crystal, space group, system, theory, mean distance from C to 4 Hf neighbours (for the defect's C) [Å], net spin moment [μB]
polar orthorhombic HfO2, "Pca21, #29", "C_O, q = -2, 4-coordinate O site, point group C1", r2SCAN meta-GGA, 2.104, 0